Calculations on CoCp(CO)2 adsorbed on bare Rh(111) (coverage 1.01 per nm², intact) with vdW-DF2 (remark: at best metastable, as a reacted form is lower in r2SCAN+rVV10) yield a length of the shortest adsorbate-to-surface C-Rh bond of 1.98 angstrom.